{"compound": "Li3Au8", "space_group": "C2/m, monoclinic", "system": "with the lattice vectors of Pd3Au8", "method": "LDA", "density of states N(E) averaged over approximately EF ± 0.4 eV [states/eV per atom]": 0.258}
{"compound": "TaTi3Se6Te2", "space_group": "P-6m2, hexagonal", "system": "with the lattice vectors of TaMo3Se6Te2", "method": "LDA", "density of states N(E) averaged over approximately EF ± 0.4 eV [states/eV per atom]": 0.615}
{"compound": "CoO", "space_group": "F-43m, cubic", "system": "all spins aligned parallel", "method": "r²SCAN+SOC", "density of states N(E) averaged over approximately EF ± 0.4 eV [states/eV per atom]": 0.622, "largest on-site spin moment [μB]": 2.499, "maximum magnitude of the site-projected orbital moment [μB]": 0.082, "lab value": "CoO (rock salt, Fm-3m): ordered moment 3.8 μB (for Co)"}
{"compound": "CoAl2TeO8", "space_group": "Cmmm, orthorhombic", "method": "PBEsol+SOC", "density of states N(E) averaged over approximately EF ± 0.4 eV [states/eV per atom]": 0.193, "largest on-site spin moment [μB]": 0.602, "maximum magnitude of the site-projected orbital moment [μB]": 0.006}
{"compound": "Ni3AgIn4", "space_group": "P4/mmm", "system": "P4/mmm order with 50% unlike pairs", "method": "PBEsol", "density of states N(E) averaged over approximately EF ± 0.4 eV [states/eV per atom]": 0.409, "configurational energy (Im-3m ordering taken as zero) [meV atom⁻¹]": -21.23}
{"compound": "NbSTe", "space_group": "F-43m, cubic", "method": "r2SCAN", "density of states N(E) averaged over approximately EF ± 0.4 eV [states/eV per atom]": 0.692}
{"compound": "Cu6BiSbSe8", "space_group": "Amm2", "system": "+3.6% biaxial strain in the (001) plane", "method": "r2SCAN", "remark": "doubtful: the average over energy may be far from the value at the Fermi level itself, and can even change the other way", "density of states N(E) averaged over approximately EF ± 0.4 eV [states/eV per atom]": 0.563}
{"compound": "LaPdZn", "space_group": "Pnma, orthorhombic", "system": "[001] axis strained uniaxially by +1%", "method": "HSE12s", "density of states N(E) averaged over approximately EF ± 0.4 eV [states/eV per atom]": 0.523}